DFT results

Crystal  Symmetry  System  Method  Remark  Result
α-quartz SiO2  P3221  Os on Si's site, net spin 0 μB at charge 0 and 1 μB at charge -1, in a metastable form at charge -1  DD-r2SCAN  the spin is unsure; a lower electronic state was found; such values missed their lab check  emission linewidth at 0 K for electron capture by the 0 charge state 0.55 eV; emission linewidth at 0 K for hole capture by the -1 charge state 0.63 eV
pristine (0001) face of the α polymorph of Al<sub>2</sub>O<sub>3</sub>  -  ordered monolayer of the thiol C2H6S (R-SH → RS* + H*, R = ethyl, H* on a surface anion), 2.56 molecules per nm², 1 per cell  r2SCAN+rVV10 on rev-vdW-DF2 geometries  not checked against measurements  reaction energy per molecule relative to the uncoated surface and gas-phase molecules (negative = favorable) -1.68 eV
gas-phase insertion pathway from MoO<sub>2</sub>F<sub>2</sub> + SiCl<sub>2</sub> to MoO<sub>2</sub>(SiCl<sub>2</sub>F)F  -  -  PBE0-D3(BJ)//ωB97X-D3(BJ)  the same calculation in ωB97M-V missed its lab check on transition metals' reaction enthalpies; a species has a lower, rearranged form  enthalpy of reaction at 298 K -167.1 kJ mol⁻¹
the reaction CHC* → CH* + C* on N/Ti-terminated TiN(100)  -  -  harmonic transition-state theory on rev-vdW-DF2  this method missed its lab check on barriers  log10 k<sub>f</sub>(200 °C) in s⁻¹ -8.6; log10 k<sub>f</sub>(300 °C) in s⁻¹ -5.2; log10 k<sub>f</sub>(400 °C) in s⁻¹ -2.7; log10(k<sub>rev</sub>/s⁻¹) at 300 °C, per site at unit coverages 9.5
formation of H<sub>2</sub>O and Si(SiH<sub>3</sub>)<sub>2</sub>(OSiH<sub>3</sub>)<sub>2</sub> from H<sub>2</sub>O<sub>2</sub> and Si(SiH<sub>3</sub>)<sub>3</sub>(OSiH<sub>3</sub>) in aqueous solution  -  undissociated molecules at 1 mol/L in pure water, no explicit solvent  ωB97M-V/C-PCM//B3LYP-D4  checked against only a few measurements  reaction free energy at 25 °C -519.4 kJ mol⁻¹
Pt on Mo's site beside an adatom of H in free-standing monolayer 2H-MoS2  -  -  rev-vdW-DF2  not checked against measurements  formation energy when neutral (from fcc Pt, H2 gas and bcc Mo) 4.41 eV
TiF<sub>4</sub> + SiCl<sub>3</sub> → TiF<sub>3</sub> + SiCl<sub>3</sub>F (abstraction, gas phase)  -  -  PW6B95-D3(BJ)//ωB97X-D3(BJ)  the same calculation in ωB97M-V missed its lab check on activation energies  activation enthalpy at 298 K relative to the separated reactants on the doublet surface 28.5 kJ mol⁻¹
wurtzite AlN:Zr with 6.25% cation-site substitution and 2.08% of cation sites vacant for charge compensation  -  (0001) film at 0% biaxial strain, one quasi-random Al44Zr3N48 cell, single domain  r2SCAN+rVV10  not checked against measurements  piezoelectric stress coefficient e<sub>33</sub> 2.09 C/m2; piezoelectric stress coefficient e<sub>31</sub> -0.62 C/m2; piezoelectric stress coefficient e<sub>15</sub> -0.28 C/m2; effective piezoelectric stress coefficient e<sub>31</sub>,f of a clamped film -1.35 C/m2
gadolinium-doped HfO<sub>2</sub>, monoclinic P21/c polymorph, 6.25% cation-site substitution, 1.56% of O sites vacant as compensation  -  clamped to the polar phase's (001) plane at +1% biaxial strain, in its own lowest orientation, one quasi-random Hf30Gd2O63 cell  r2SCAN+rVV10  -  volume/cation 34.95 Å³; average biaxial film stress σ<sub>f</sub> (compressive negative) 2.9 GPa
gas-phase dissociative ionization e⁻ + SiF(OMe) → Si(OMe)⁺ + F + 2 e⁻  -  -  ωB97M-V//ωB97X-D3(BJ)  not checked against measurements  thermodynamic threshold energy at 0 K 12.61 eV
Σ35 (513)[11-2] symmetric tilt grain boundary in rock-salt MgO  -  -  PBEsol  from thin grains and few k-points, so it can be tenths of an eV off; the two grains' band edges are offset, which narrows the gap  highest occupied level relative to the bulk valence band maximum 0.02 eV; lowest unoccupied level measured from the bulk CBM -0.92 eV
amorphous HfO2 with 6.7 OH per nm²  -  N atom (bonded to 2 C and Hf, and to Hf of the surface) of intact adsorbed Hf(NMe2)4, coverage 0.84 per nm²  r2SCAN+rVV10  one small patch, and a learned potential made the glass; at best metastable, as a reacted form is lower; a bond of the surface opens  shortest N–C bond 1.46 Å; largest bonded N–C distance 1.47 Å; nitrogen–hafnium bond length 2.26 Å; N–Hf(surf) bond length 2.33 Å; height h above the top non-H atom of the adsorbate-free slab 0.8 Å
oxidation of the Ge–Si bond in the SiGe cluster model GeH(OH)<sub>2</sub>-SiH<sub>3</sub> by HO<sub>2</sub>⁻ in water  -  3 further explicit waters, etchant at 1 mol/L, multistep oxidation  ωB97M-V/SMD//B3LYP-D4  this method missed its lab check; the change with temperature is unreliable; ωB97M-V's barriers for Ge and SiGe are far above those from measured etch rates  Gibbs free energy barrier at 80 °C (largest rise from the reactants or any preceding minimum) 40.6 kJ mol⁻¹; log10(k<sub>Eyring</sub>/s⁻¹) per bond at 80 °C with 1 mol/L etchant 6.9
amorphous TiO2 with 4.1 OH per nm²  -  reaction MoCl5 → MoCl4* + Cl* at a full inhibitor layer of butylphosphonic acid (bound by BuPO3H2 + OH* → PC4H10O3* + H2O; 3.4 per nm²), less one molecule per cell,, 1.46 nm² cell  optB88-vdW//r2SCAN+rVV10  not checked against measurements; one patch of a glass that a learned potential made; the reference layer relaxed to a lower form  E(adsorbed products) − E(separated reactants) -0.77 eV
Hacac adsorbed on Si-terminated PtSi(011) (axes b < a < c)  -  Hacac: acetylacetone (enol)  rev-vdW-DF2  -  change in zero-point energy upon adsorption 0.03 eV; net Bader charge of the adsorbate -1.25 e; ΔΦ upon adsorption (1 adsorbate per 1.58 nm²) -0.26 eV; highest harmonic vibrational frequency of the adsorbate 3582 1/cm
gaseous AlH3(SMe2)  -  name: (dimethyl sulfide)trihydridoaluminium  PBE0-D3(BJ)//ωB97X-D3(BJ)  not checked against measurements  vertical ionization potential 9.67 eV; adiabatic IP 8.63 eV; electron affinity (adiabatic, anion in loosely held pieces) 0.38 eV; vertical detachment energy of the anion (weakly bound fragments) 3.67 eV
interstitial O in amorphous In-Zn oxide (In:Zn = 2:1)  -  at a site where it rests at charge 0 as a peroxide ion, with O bonded to Zn at 1.96 Å, In at 2.20 Å, In at 2.56 Å, and O bonded to Zn at 2.03 Å, In at 2.23 Å, Fermi level at the conduction band minimum, against ½O2  DD-PBE0  a learned potential made the glass; not checked against measurements, and a related check on crystals missed; a single hole may be bound too weakly; one site in one model  formation energy at charge -1 0.09 eV
gas-phase dissociation ZnEt2(py)⁻ → ZnEt(py)⁻ (as loosely held pieces) + C2H5  -  py: pyridine  ωB97M-V//ωB97X-D3(BJ)  not checked against measurements  D(0 K) 2.59 eV
5-atom Cu cluster on the clean buckled-dimer Ge(100)-p(2×2) surface  -  unreacted with the surface  r2SCAN+rVV10  this method missed its lab check; may include a change of the surface itself; an atom lies within the surface  energy of the heaped or upright form less the flat-lying form -0.23 eV
β-Si<sub>3</sub>N<sub>4</sub>  -  arsenic substituting for nitrogen, on the N site with 3 Si neighbours at a mean 1.74 Å, net spin 0 μB at charge -2 and 1 μB at charge -3  DD-r2SCAN  it has rearranged away from the named sites; one charge is never the lowest (negative U); such barriers missed their lab check, and real ones can be far lower  classical e⁻ capture barrier (CCD curve crossing, q<sub>initial</sub> = -2) 0.02 eV; Marcus-theory energy barrier to electron capture, initial charge -2 0.01 eV
gas-phase dissociative electron attachment e⁻ + GaH3(SMe2) → GaH2(SMe2)⁻ (as loosely held pieces) + H  -  -  CCSD(T)//ωB97X-D3(BJ)  not checked against measurements  thermodynamic threshold energy at 0 K 2.66 eV
nitrogen substituting for oxygen in amorphous InGaZnO<sub>4</sub> with a low density of 5.53 g/cm³  -  at an O site originally bonded to Ga at 1.86 Å, Zn at 1.94 Å, In at 2.32 Å, In at 2.40 Å  HSE06 (relaxed in HSE06)  a learned potential made the glass; not checked against measurements, and a related check on crystals missed; one site in one model  (0/−) CTL below the CBM 1.12 eV; (0/−) CTL above the VBM 1.56 eV
gas-phase dissociation SnCl2(NMe3)⁻ (in loosely held pieces) → SnCl2⁻ + NMe3  -  -  ωB97M-V//ωB97X-D3(BJ)  not checked against measurements  D(0 K) 0.23 eV
gaseous MoO(OMe)  -  name: methoxooxomolybdenum  ωB97M-V without VV10//ωB97X-D3(BJ)  not checked against measurements  static isotropic electronic polarizability α<sub>iso</sub> 10.3 Å³